Computed values

* hexagonal TaPtSi in P-62m, #189: DFT (r2SCAN) imaginary part of the dielectric constant due to interband transitions at 0.5 eV 46, imaginary part of the dielectric constant due to interband transitions at 0.75 eV 31, imaginary part of the dielectric constant due to interband transitions at 1 eV 23, imaginary part of the dielectric constant due to interband transitions at 1.25 eV 25, imaginary part of the dielectric constant due to interband transitions at 1.5 eV 29, imaginary part of the dielectric constant due to interband transitions at 2 eV 15
* La2GaAl3 in Fmmm: DFT (r2SCAN) imaginary part of the dielectric constant due to interband transitions at 3 eV 13, imaginary part of the dielectric constant due to interband transitions at 5 eV 9.6
* rhombohedral Li2AgGe in R-3m, #166: DFT (r2SCAN) imaginary part of the dielectric constant due to interband transitions at 0.5 eV 30, imaginary part of the dielectric constant due to interband transitions at 0.75 eV 19, imaginary part of the dielectric constant due to interband transitions at 1 eV 18, imaginary part of the dielectric constant due to interband transitions at 1.25 eV 43, imaginary part of the dielectric constant due to interband transitions at 1.5 eV 24, imaginary part of the dielectric constant due to interband transitions at 2 eV 6.1
* CaLaCuSi3 in Fmmm: DFT (r2SCAN) imaginary part of the dielectric constant due to interband transitions at 3 eV 14, imaginary part of the dielectric constant due to interband transitions at 5 eV 8.3